DFT results

Task: estimate the r2SCAN+rVV10 result for monoclinic C20H18 [C2, monoclinic] (under biaxial strain of +3.6% in the (001) plane) (remark: doubtful).
Answer: electron effective mass m* 3.94 m_0

Task: estimate the SCAN result for monoclinic Al8N2AsP3Sb2 [C2, monoclinic] (remark: doubtful).
Answer: electron effective mass m* 0.24 m_0

Q: What does DFT (PBEsol) give for orthorhombic AlZn2NO2 [Cmc2_1, orthorhombic]?
A: The electron effective mass m* is 0.25 m_0.

Q: What does HLE17 give for rhombohedral RePbF6 [R-3, rhombohedral] (remark: doubtful)?
A: The electron effective mass m* is 3.82 m_0.

Task: estimate the DFT (r2SCAN) result for Al7N3Sb2As2 [P1] (remark: doubtful).
Answer: electron effective mass m* 0.35 m_0

Q: What does r2SCAN+D3(BJ)-ATM give for SnPt2S3Se3 [P3m1] (-2.4% biaxial strain in the (0001) plane)?
A: The electron effective mass m* is 0.50 m_0.

Task: estimate the MS-PBEl result for tetragonal ScCs2I5 [P4/mmm, tetragonal] (uniaxial strain ε = -1.5% along [001]).
Answer: electron effective mass m* 2.90 m_0

Task: estimate the HSE06+D3 result for monoclinic C4Cl6 [C2/m, monoclinic] (at 6 GPa) (remark: doubtful: two programs disagree under rVV10).
Answer: electron effective mass m* 0.97 m_0

Q: What does MGGAC give for a 2D slab of Mo2S2SeTe (biaxial in-plane strain ε = +0.8%)?
A: The electron effective mass m* is 0.53 m_0.

Task: estimate the DFT (PBEsol) result for MgInAlSe4 [I-4].
Answer: electron effective mass m* 0.19 m_0

Task: estimate the DFT (r2SCAN) result for LaHfPO6 [P312].
Answer: electron effective mass m* 0.66 m_0

Task: estimate the rVV10 result for triclinic C6H6AlIO2 [P-1, triclinic] (remark: doubtful).
Answer: electron effective mass m* 3.24 m_0

Task: estimate the DFT (PBEsol) result for orthorhombic Pb3Mg2S3Se2 [Imm2, orthorhombic] (at 4 GPa).
Answer: electron effective mass m* 0.24 m_0

Q: What does DFT-LDA give for triclinic AlInLi2SSe3 [P1, triclinic]?
A: The electron effective mass m* is 0.26 m_0.

Task: estimate the r2SCAN+rVV10 result for monoclinic C22F14 [C2/m, monoclinic].
Answer: electron effective mass m* 1.28 m_0

Q: What does DFT (PBEsol) give for spinel Ga2CdO4 (at 4 GPa)?
A: The electron effective mass m* is 0.20 m_0.